DFT results

Task: estimate the r2SCAN+rVV10 result for an SnS-type monolayer of GeS (uniform polarization reversal at fixed lattice, s is the path length over all atoms) (remark: not checked against measurements).
Answer: cation off-centring along the armchair axis at path coordinate s = 0.22 Å 0.57 angstrom, cation off-centring along the armchair axis at path coordinate s = 0.44 Å 0.43 angstrom, cation off-centring along the armchair axis at path coordinate s = 0.69 Å 0.25 angstrom, cation off-centring along the armchair axis at path coordinate s = 1.14 Å 0.01 angstrom and cation off-centring along the armchair axis at path coordinate s = 1.49 Å 0.00 angstrom